ThCo3(010) in Cmcm was studied in r²SCAN, where its surface energy γ equals 1.1 J/m².
AgInS2(10-17) in R-3m was studied in r²SCAN (remark: perhaps lowered by a distortion), where its surface energy γ equals 0.4 J/m².
Within r²SCAN, BaB2C2(102) in I4/mcm is found to have a surface energy γ of 1.1 J/m².
Within r²SCAN, BaCrS3(101) in Immm is found to have a surface energy γ of 0.2 J/m².
Within r²SCAN, Fe8Al(11-20) in R-3 is found to have a surface energy γ of 2.6 J/m².
Within r²SCAN, 4H-Ge(10-10) is found to have a surface energy γ of 1.1 J/m². In the lab, Ge (Fd-3m) shows a surface energy of 1.06 J/m² ({111} implied).
Within r²SCAN, the (101) surface of WTc2O7 in I-4m2 is found to have a surface energy γ of 0.8 J/m².
Sc2Hf2Fe5Co3(10-12) in P-6m2 was studied in r²SCAN, where its surface energy γ equals 2.4 J/m².
Within r²SCAN, ScPtAs(110) in F-43m is found to have a surface energy γ of 1.4 J/m².
Ti2ON2(010) in Iba2 was studied in r²SCAN, where its surface energy γ equals 1.7 J/m².
Within r²SCAN+rVV10, GeTe(0001) in R-3m is found to have a surface energy γ of 0.1 J/m².
Li4AsN3(010) in Ibca was studied in r²SCAN (remark: may be polar), where its surface energy γ equals 1.7 J/m².
Within r²SCAN, AgMg2Ga2NOF12(001) in Cm (remark: may be polar) is found to have a surface energy γ of 0.5 J/m².
LaMoO3(100) in Pnma was studied in r²SCAN, where its surface energy γ equals 1.4 J/m².
The (211) surface of SrBr2 in P4/n was studied in r²SCAN, where its surface energy γ equals 0.2 J/m².
Within r²SCAN, the (001) surface of Th4NiC2N2 in I4/mmm (no spin) is found to have a surface energy γ of 0.9 J/m².